{"compound": "AgCoO2", "space_group": "P63/mmc", "system": "(10-10) surface, no spin", "method": "r²SCAN+U+rVV10", "valence band maximum below the vacuum level [eV]": 5.14}
{"compound": "Cu2ZnHfS4", "space_group": "I-42m", "system": "(001) surface", "method": "r²SCAN", "valence band maximum below the vacuum level [eV]": 5.52}